First-principles data

[DFT-PBEsol] tantalum diffusion along the (10-13)[1-210] symmetric tilt grain boundary in hexagonal close-packed ruthenium (remark: the same calculation in r2SCAN missed its lab check): migration barrier of the pair of substitutional Ta and a vacancy on Ru sites (along [1-210]) = 1.55 eV, migration barrier of the pair of substitutional Ta and a vacancy on Ru sites (along [30-3-2]) = 3.23 eV